Computed values

Crystal	Symmetry	Case	Functional	Remark	Result
interstitial Mo in low-density vitreous SiO2	-	Fermi level at mid-gap	r2SCAN meta-GGA	not checked against measurements; the glass is a bond-switching model; a higher charge may be more stable	energetically favoured charge state 1 e
a-In-Zn-O (cation ratio In:Zn = 5:1)	-	O atom (bonded to 4 In; 2.52 Å from the defect) at interstitial H (charge -1; as H on metal; nearest metals In at 1.8 Å, In at 2.3 Å, In at 2.5 Å, In at 3.1 Å and In at 3.1 Å)	LAK on r2SCAN geometries	such values missed their lab check; a learned potential made the glass; usually not the lowest form at this charge; includes a lasting rearrangement of the glass	oxygen-17 quadrupolar coupling C_Q -1.31 MHz
bare (0001)-oriented β-Si3N4 surface	-	surface Si atom (bonded to 3 N, and to O of the adsorbate; 0.3 Å below the adsorbate-free surface's top heavy atom; Si-N 1.62 to 1.80 Å, Si-adsorbate O 1.71 Å) beside intact adsorbed Mo(CO)6, coverage 0.67 per nm²	r2SCAN on r2SCAN+rVV10 geometries	the surface is metastable, as it has a lower form; at best metastable, as a reacted form is lower	Bader effective charge of silicon in the ground state 3.09 e; Bader charge of Si with the core hole (hole charge included) 3.08 e
B1-phase GaN with Zn occupying 8.33% and Sn occupying 8.33% of cation sites	-	stress-free, one quasi-random Ga40Zn4Sn4N48 cell	DFT-LDA	the same calculation in r2SCAN+rVV10 missed its lab check	ΔE vs. wurtzite (B4) 779.3 meV per formula unit
amorphous In-Zn oxide (In:Zn = 1:5)	-	O atom (bonded to 4 Zn; to 3 Zn without the defect; 3.35 Å from the defect) at an O vacancy holding one H (charge -1; as H on metal; the missing O was bonded to 1 In and 3 Zn; nearest metals Zn at 1.7 Å, Zn at 1.9 Å, In at 2.1 Å, Zn at 2.6 Å and Zn at 2.9 Å)	HSE06 on r2SCAN geometries	such values missed their lab check; a learned potential made the glass; it may ionize in a larger cell; metals trap two of the electrons, and in HSE06 such forms are almost never as stable as charge +1	oxygen-17 quadrupolar coupling C_Q -2.76 MHz
CoSi	P213, No. 198	Cl at a vacancy trap on the Si sublattice	RPBE on rescaled r2SCAN geometries	not checked against measurements; the small cell strains the interstitial, raising its energy	log10 of the vacancy concentration per host atom required to trap 50% of the Cl at 100 °C -85.4; log10 of the vacancy concentration per host atom required to trap 50% of the Cl at 400 °C -47.5; log10 of the vacancy concentration per host atom required to trap 50% of the Cl at 800 °C -30.0
Cl on O's site in amorphous In-Ga oxide (In:Ga = 1:2)	-	mean over sites	HISS	a learned potential made the glass; not checked against measurements; a lower hop is often missed; one hop doesn't show how mobile it is	minimum migration barrier for a single Cl hop in the +1 charge state 2.14 eV
SiHOCH(CH3)2* → CH3CH(CH3)O* + SiH* on Si/Ti-terminated Ti5Si3(0001)	-	-	RPBE//rev-vdW-DF2	not checked against measurements; the program warned about an electronic state	Δ_rE for separately adsorbed species -0.60 eV